Within GGA-PBEsol, monoclinic tantalum niobium oxide (TaNbO₅) in Pm, #6 (+1.2% (001) biaxial strain) is found to have a strain energy per atom of 5.647 meV/atom and a mean in-plane stress σ∥ (positive = tensile) of 5.454 GPa.